{"formula": "the reaction SiBr(CH3)2* → SiBrCH3* + CH3* on W(110)", "xc": "rev-vdW-DF2", "d(C–Si) at the transition state for the bond being cleaved [Å]": 2.29, "absolute value of the transition-state imaginary frequency, frozen slab [cm-1]": 153, "Q_ads^TS (Bader, net) [e]": -0.55, "zero-point energy correction to the forward activation energy [eV]": -0.01}
{"formula": "reaction SiH3CH3* → CH3* + SiH3* on Ni-terminated δ-Ni2Si(100) (axes b < a < c) precovered with 13.4 Si per nm²", "case": "slab area 1.05 × 10⁻¹⁴ cm² per cell", "xc": "rev-vdW-DF2", "remark": "the surface itself rearranges", "d(C–Si) at the transition state for the bond being cleaved [Å]": 2.21, "absolute value of the transition-state imaginary frequency, frozen slab [cm-1]": 386, "Q_ads^TS (Bader, net) [e]": -0.16, "zero-point energy correction to the forward activation energy [eV]": -0.04}